Calculated properties

Within r2SCAN on HSE06 geometries, Ga on Al's site next to a vacancy of N in wurtzite AlN in P63mc (charge 0, spin 1/2, about C1 symmetry, nucleus: Al with 3 N at 1.88 to 1.91 Å, 3.09 Å from the atom with the most spin) (remark: the isotropic part lacks core polarization) is found to have a ²⁷Al Fermi contact coupling A_iso of 117 MHz and a ²⁷Al anisotropic hyperfine constant b (A∥ = a + 2b) of 9.51 MHz.